B3LYP-D4/C-PCM with no outer waters predicts that [Ti(NH3)(OH)(H2O)4]²⁺ in aqueous solution (octahedral coordination, spin doublet) has a titanium–nitrogen bond distance for the ammine ligand of 2.197 angstrom, a d(Ti–OH) of 1.820 angstrom, a shortest Ti–O(aqua) bond length of 2.103 angstrom and a max. titanium–water bond length r(Ti–Ow) of 2.189 angstrom.
r²SCAN+rVV10 predicts that the band of the skeletal bend at Si bonded to three C and O (mixed with the antisymmetric Ga-O stretch of O bonded to two Ga and Si; skeletal bend at N bonded to two C and two Ga; one mode per cell) at the reacting site after the step SiMe3(NMe2) → SiMe3* + NMe2* on bare beta-Ga2O3 (010) (1.4 nm² supercell) (remark: the product may have lower forms) has a relative weight of the specified vibration in the band of 23 %.
ωB97M-V/SMD//B3LYP-D4 gives intermediate 2 of the HF2⁻-induced Si-Si bond cleavage of Si(SiH3)F2-SiH3, a cluster model of silicon, in water (4 further explicit waters, etchant at 1 mol/L, associative path; at this point: adduct) a bond order (Wiberg) of the Si–Si linkage to the departing fragment of 0.80, an intrinsic atomic orbital partial charge on the central silicon atom of 1.37 e and a charge of the departing Si atom in the intrinsic atomic orbital basis of 0.18 e.
DFT (PBEsol) predicts that the B step (close-packed, with a triangular microfacet) on the (111) surface of CoSi2 (fluorite structure, unreconstructed, one layer high) (remark: the same calculation in r2SCAN+rVV10 missed its lab check) has an isolated-step energy per unit length (extrapolated from terrace widths of 4.3 to 14.1 Å) of 168.1 meV/Å.
r²SCAN+rVV10 with PBEsol's Born charges and ε∞ predicts that a rock-salt MgO supercell with 8 of its 16 Mg atoms replaced by Be (constant-strain, single-domain values at 0 K for one stress-free quasirandom P1 structure, pseudocubic axes ordered a ≤ b ≤ c) (remark: this method missed its lab check; the rock-salt cell is probably only metastable; the rock-salt cell is far from its ideal form; r2SCAN+rVV10 misses the rise in permittivity seen in real (Be,Mg)O films) has an average static dielectric constant of 8.95, a total (electronic + ionic) dielectric constant along a of 9.39, a static dielectric constant along b of 8.37 and a c-axis static κ of 9.09.
r²SCAN+rVV10 predicts that the reaction La-O + CH3OH → La-OCH3 + H-O of one molecule with one La-O bond in a-La2O3 (one reaction site selected for a low transition state, bond length 2.37 Å, 5 O on the attacked La, 4 La on the leaving O, angles to that bond at O of 103°, 112° and 139°) (remark: this method missed its lab check on reaction energies; a learned potential made the glass; other bonds change too; the search is unsure in glasses with a metal; the molecule falls apart with no barrier; the attacked bond doesn't fully break) has an energy of reaction from the separated gas molecule and glass, negative when energetically favored of -0.83 eV.
HSE06-D3(BJ)//r²SCAN+rVV10 gives the etch step *AlBr + HBr(g) → *AlBr-Br + H (on 1 Br) (HBr splitting its H-Br bond; once the site has reacted with 1 HBr) on clean amorphous Al2O3 surface (Al site with starting neighbours O 1.71 Å, O 1.79 Å, O 1.82 Å, Br 2.27 Å, cell area 1.11 nm²) (remark: not checked against measurements; one patch of a glass that a learned potential made; other bonds change too) a reaction energy of the same dissociation, from separated reactants to the lowest product found (bonding may differ from the equation) of -0.42 eV.
HSE06 on r²SCAN geometries predicts that a Ga atom (bonded to 6 O; to 5 O without the defect; 2.52 Å from the defect) at an O vacancy holding two H (charge +2; as one H on metal and a hydroxyl; the missing O was bonded to 1 In and 2 Ga; nearest metals Ga at 1.8 Å, Ga at 2.0 Å, In at 2.6 Å, In at 3.3 Å and In at 3.3 Å) in amorphous In-Ga oxide (In:Ga = 2:1) (remark: such values missed their lab check; a learned potential made the glass; includes a lasting rearrangement of the glass) has a C_Q(⁷¹Ga) of 24.8 MHz.
DFT (PBEsol) gives interstitial O at the Σ5 (310)[001] symmetric tilt grain boundary in diamond-cubic Si (charge 0, one solute atom per 0.94 nm²) (remark: not checked against measurements) a segregation energy from interstitial solution in bulk silicon to the energetically most favourable site (negative if bound) of -0.49 eV.
LC-ωPBE-D3(BJ)/SMD//B3LYP-D4 predicts that the aqueous cleavage of the Si-O bond of Si(NH2)2(OH)-OSiH3 (a cluster model of silicon oxynitride) by HO2⁻ (keeping its O-O bond) (3 extra explicit H2O, [etchant] = 1 M, associative pathway) (remark: this method missed its lab check) has an Int3 adduct free energy vs. free reactants (25 °C) of 13.0 kJ mol⁻¹, a ΔG‡ of TS4 (Si–O bond scission) measured from the separated reactants at 25 °C of 51.5 kJ mol⁻¹ and a relative free energy of the product complex (PC) at 25 °C, with the sum of the isolated reactants set to zero of 15.2 kJ mol⁻¹.
DFT (r2SCAN) gives the Hf-Zn pair (HfAl–ZnAl) in AlN (charge 0, atom: Hf with 4 N at 2.00 to 2.04 Å, part of the defect) a ground-state partial charge on hafnium from Bader analysis of 2.24 e.
r²SCAN+rVV10 predicts that the etch step (*Si)GeH3 + *Ge-H → *Si + *Ge + GeH4(g) (GeH4 leaving, with a neighbour's H; once the site has reacted with 2 H2) on Si0.5Ge0.5(100)-(2×1), with one H on each dimer atom (at the Ge that starts bonded to H at 1.53, H at 1.53, H at 1.54 and Si at 2.40 Å, whose 2.40 Å bond breaks, 1.22 nm² cell) (remark: its k-points omit Γ, so the gap may be too wide; may include the relief of strain in an etched pit; one random arrangement of the alloy) has a vacuum-aligned highest occupied level of the product slab, free of gaseous products of -5.17 eV and a lowest unoccupied energy level of the slab relative to vacuum after the reaction step and removal of any gaseous product of -4.46 eV.
r²SCAN with HSE06 band edges predicts that Cd on B's site in zinc-blende BP [F-43m] (remark: not converged with the cell's size; this method missed its lab check on levels) has a ZPL position for electron capture by a center of charge 0 of 1.03 eV, a Franck-Condon shift dFC for capture of an electron by a center of charge 0 of 0.12 eV, an average phonon energy ⟨ħω⟩ for electron trapping at a defect of charge 0 of 82 meV, a Huang–Rhys factor S (lower bound, electron capture, q = 0) of 1.5, a classical electron capture barrier ΔEb (initial charge 0) of 1.68 eV and a FWHM at room temperature of the luminescence from electron capture by a centre of charge 0 of 0.25 eV.
DFT (r2SCAN) gives W on Ga's site with added H near the interface of amorphous Al2O3 on β-Ga2O3(-201) (2.3 Å into the β-Ga2O3 from interface 1) (remark: one site in one model; not checked against measurements) a binding energy Eb referenced to an isolated H atom, positive for a bound state, with the defect charge unchanged at 0 of 1.47 eV.
CCSD(T)//ωB97X-D3(BJ) predicts that gaseous WOCl4(OH2) (name: aquatetrachlorooxotungsten) (remark: not checked against measurements) has a vertical ionization potential of 10.80 eV, an IP_ad of 9.99 eV, an electron affinity at the fixed neutral geometry of 3.18 eV, an EA_ad of 3.52 eV and an anion vertical electron detachment energy (VEDE) of 3.77 eV.
RPBE gives a single O adatom on Rh(110) (remark: the same calculation in r2SCAN+rVV10 missed its lab check on barriers) a lowest hopping diffusion barrier of 0.734 eV and an activation energy for adatom hopping in the second easiest direction of 0.764 eV.